Fe4O5 [No. 63] | r2SCAN+U with independent particles and r2SCAN+U's gap | IPA optical dielectric constant: 6.88 | optical absorption coefficient α at 589 nm: 1.85 per μm | photovoltaic efficiency limit for an absorber thickness of 30 nm: 12.9 %